{"compound": "Zn5MnZr5Hf", "space_group": "Imm2, #44", "method": "PBEsol", "formation energy [eV atom⁻¹]": -0.3}
{"compound": "AgPdZr4", "space_group": "P4/mmm, #123", "system": "point defect Pd(Zr)^{×} (13-fold site), 24-atom supercell", "method": "HSE06", "electronic density of states near the Fermi level (within about 0.4 eV) [states/eV per atom]": 0.621}
{"compound": "Sc5AgSeS7", "space_group": "R3m", "method": "PBEsol", "formation energy [eV atom⁻¹]": -1.7}
{"compound": "ruthenium dioxide", "space_group": "C2/m, #12", "system": "point defect Cl(O) (site 1 of 3), site fraction 1/24", "method": "r2SCAN", "substitution energy [eV]": 2.1}
{"compound": "MoTiC", "space_group": "I41md, #109", "system": "point defect W(Mo), site fraction 1/10", "method": "optB86b-vdW", "remark": "doubtful: it includes the strain energy of another functional's geometry", "substitution energy [eV]": 0.1}
{"compound": "Al2InNP2", "space_group": "Imm2, #44", "system": "point defect Ge(In), site fraction 1/5", "method": "PBEsol", "theoretical maximum gap around the Fermi energy [eV]": 0.579, "theoretical HOMO-LUMO energy gap ΔEHL [eV]": 0.000}
{"compound": "Ba3Ag4Sn2", "space_group": "C2/m", "system": "(110) surface, 8.9 Å film", "method": "HSE06", "electronic density of states near the Fermi level (within about 0.2 eV) [states/eV per atom]": 0.594}
{"compound": "Ag4TeO4S", "space_group": "P213", "system": "C substituting for S, 1 in 4", "method": "DD-RSH-CAM", "remark": "doubtful: a hybrid seldom loses a moment, so this one has probably kept a false state from its start", "theoretical maximum gap around the Fermi energy [eV]": 0.774, "theoretical HOMO-LUMO energy gap ΔEHL [eV]": 0.774, "net spin magnetic moment per cell [μ_B]": 0.000, "largest on-site spin moment [μ_B]": 0.273}